Computed values

crystal & space group & system & theory & remark & phonon frequency (below which 50% of the heat is carried) [THz] & phonon mean free path (below which 50% of the heat is carried) [nm] \\
\hline
wurtzite ZnO & P63mc & N on O's site, charge -1, no free-carrier scattering, 1e20 defects/cm³, 300 K, relaxation-time approximation & PBEsol (partly with r2SCAN force constants) + T-matrix and Boltzmann transport & the same calculation in r2SCAN missed its lab check on dopants that give free carriers; the defect's scattering is probably a little low & 2.1 & 130 \\
4H-silicon carbide & P6$_3$mc & gold dopant on a silicon site, 4H, Si(h) site, neutral charge state, 3 unpaired electrons, defect concentration 1×10²⁰ cm⁻³, T = 300 K, RTA & PBEsol (partly with r2SCAN force constants) + T-matrix and Boltzmann transport & the same calculation in r2SCAN missed its lab check; leaves out scattering by the defect's spin or reorientation; from a small supercell, whose images affect the defect strongly & 5.9 & 110 \\
diamond cubic silicon & - & substitutional niobium atom, 300 K, defect conc. 1E20/cm3, q = -1, 2 unpaired e⁻, relaxation-time approx., excl. free-carrier scattering & r2SCAN + T-matrix and Boltzmann transport & this method missed its lab check on dopants that give free carriers; leaves out scattering by the defect's spin or reorientation & 1.5 & 1100 \\
rutile tin dioxide & P4$_2$/mnm & silicon dopant on a tin site, charge state 0, defect concentration 1×10²⁰ cm⁻³, T = 300 K, within the RTA & r2SCAN + T-matrix and Boltzmann transport & this method missed its lab check & 2.7 & 88 \\
zinc-blende gallium arsenide & F-43m & boron dopant on a gallium site, charge state 0, defect concentration 1×10²⁰ cm⁻³, T = 300 K, within the RTA & HSE06 (partly with r2SCAN force constants) + T-matrix and Boltzmann transport & the same calculation in r2SCAN missed its lab check & 1.5 & 290 \\
zinc-blende gallium phosphide & - & tin dopant on a phosphorus site, defects of charge -1 at 1×10²⁰ cm⁻³, 300 K, single-mode relaxation time approximation, no scattering by free electrons or holes & PBEsol (partly with r2SCAN force constants) + T-matrix and Boltzmann transport & the same calculation in r2SCAN missed its lab check on dopants that give free carriers; the defect's scattering is probably a little low & 1.3 & 440 \\
c-boron nitride & - & interstitial phosphorus atom, defects of charge +1 at 1×10²⁰ cm⁻³, 300 K, single-mode relaxation time approximation, no scattering by free electrons or holes & HSE06 (partly with r2SCAN force constants) + T-matrix and Boltzmann transport & the same calculation in r2SCAN missed its lab check on dopants that give free carriers; the defect's scattering is probably a little low & 8.4 & 110 \\
cubic BAs & F-43m & La on B's site, neutral, La relaxed off the site, 1e20 defects/cm³, 300 K, relaxation-time approximation & r2SCAN + T-matrix and Boltzmann transport & this method missed its lab check; rough, as an atom is too loosely held to be harmonic; its structure depends on the supercell's size & 3.4 & 84 \\
diamond (carbon) & - & interstitial hydrogen atom, defects of charge -1 at 1×10²⁰ cm⁻³, 300 K, single-mode relaxation time approximation, no scattering by free electrons or holes & PBEsol (partly with r2SCAN force constants) + T-matrix and Boltzmann transport & the same calculation in r2SCAN missed its lab check on dopants that give free carriers; from a small supercell, whose images affect the defect strongly & 8.0 & 880 \\
β-gallium oxide & C2/m & antimony dopant on a gallium site, BTE-RTA at 300 K, defect density 1e20 cm⁻³, oct. Ga site, defect charge +2, no ph-e scattering & r2SCAN + T-matrix and Boltzmann transport & this method missed its lab check on dopants that give free carriers; the defect's scattering is probably a little low & 2.2 & 83 \\
zinc-blende GeSi & - & hafnium dopant on a silicon site, ordered structure, neutral defects at 1 × 10²⁰ cm⁻³, 300 K, RTA & PBEsol (partly with r2SCAN force constants) + T-matrix and Boltzmann transport & the same calculation in r2SCAN missed its lab check; from a small supercell, whose images affect the defect strongly; the real, disordered material conducts heat much less well & 1.6 & 100 \\
corundum (alumina) & - & bromine dopant on an oxygen site, defects of charge +1 at 1×10²⁰ cm⁻³, 300 K, single-mode relaxation time approximation, no scattering by free electrons or holes & PBEsol (partly with r2SCAN force constants) + T-matrix and Boltzmann transport & the same calculation in r2SCAN missed its lab check on dopants that give free carriers; the defect's scattering is probably a little low & 4.3 & 42 \\
wurtzite gallium nitride & P6$_3$mc & niobium dopant on a gallium site, defects of charge +2 at 1×10²⁰ cm⁻³, 300 K, single-mode relaxation time approximation, no scattering by free electrons or holes & PBEsol (partly with r2SCAN force constants) + T-matrix and Boltzmann transport & the same calculation in r2SCAN missed its lab check on dopants that give free carriers; the defect's scattering is probably a little low; from a small supercell, whose images affect the defect strongly & 2.4 & 660 \\
zinc-blende BP & F-43m & As on P's site, neutral, 1e20 defects/cm³, 300 K, relaxation-time approximation & PBEsol (partly with r2SCAN force constants) + T-matrix and Boltzmann transport & the same calculation in r2SCAN missed its lab check & 3.4 & 660 \\
wurtzite aluminum nitride & - & interstitial magnesium atom, defects of charge +2 at 1×10²⁰ cm⁻³, 300 K, single-mode relaxation time approximation, no scattering by free electrons or holes & r2SCAN + T-matrix and Boltzmann transport & this method missed its lab check on dopants that give free carriers; the defect's scattering is probably a little low & 3.4 & 660 \\
ZnInGaO4 & R3m & Ca on Zn's site, ordered model, neutral, 1e20 defects/cm³, 300 K, relaxation-time approximation & r2SCAN + T-matrix and Boltzmann transport & this method missed its lab check; the real, disordered material conducts heat much less well & 1.7 & 210 \\
zinc-blende InP & F-43m & O on P's site, charge -1, no free-carrier scattering, 1e20 defects/cm³, 300 K, relaxation-time approximation & PBEsol (partly with r2SCAN force constants) + T-matrix and Boltzmann transport & the same calculation in r2SCAN missed its lab check on dopants that give free carriers; the defect's scattering is probably a little low; from a small supercell, whose images affect the defect strongly & 1.2 & 470 \\
B3 aluminum phosphide & - & zirconium dopant on an aluminum site, defects of charge +1 at 1×10²⁰ cm⁻³, 300 K, single-mode relaxation time approximation, no scattering by free electrons or holes & HSE06 (partly with r2SCAN force constants) + T-matrix and Boltzmann transport & the same calculation in r2SCAN missed its lab check on dopants that give free carriers; the defect's scattering is probably a little low; from a small supercell, whose images affect the defect strongly & 3.6 & 83 \\
periclase (magnesium oxide) & - & gadolinium dopant on a magnesium site, defects of charge +1 at 1×10²⁰ cm⁻³, 300 K, single-mode relaxation time approximation, no scattering by free electrons or holes & PBEsol (partly with r2SCAN force constants) + T-matrix and Boltzmann transport & the same calculation in r2SCAN missed its lab check on dopants that give free carriers; the defect's scattering is probably a little low & 6.6 & 20 \\
beta-silicon nitride & P6$_3$/m & antimony dopant on a silicon site, defects of charge +1 at 1×10²⁰ cm⁻³, 300 K, single-mode relaxation time approximation, no scattering by free electrons or holes & PBEsol (partly with r2SCAN force constants) + T-matrix and Boltzmann transport & the same calculation in r2SCAN missed its lab check on dopants that give free carriers; the defect's scattering is probably a little low; may not be converged in the phonon mesh; this method makes the pure crystal's conductivity far too high & 3.4 & 62 \\
bixbyite indium oxide & Ia-3 & iron dopant on an indium site, S6-symmetric In site, charge +2, 3 unpaired electrons, no free-carrier scattering, 1e20 defects/cm³, 300 K, relaxation-time approximation & r2SCAN + T-matrix and Boltzmann transport & this method missed its lab check on dopants that give free carriers; the defect's scattering is probably a little low; leaves out scattering by the defect's spin or reorientation; the change in the bonds probably reaches beyond the atoms calculated & 1.4 & 130 \\